First-principles data

When Bi5Sn2Sr4 in P2/m, no. 10 is calculated with r2SCAN+rVV10, the R(450 nm) is 47 %, the R(550 nm) is 50 %, the R(633 nm) is 51 % and the R(650 nm) is 50 %.
We ran r2SCAN+rVV10 on In3Te in Imm2, no. 44 and found that its average interband ε₂ between 800 and 2500 nm is 27.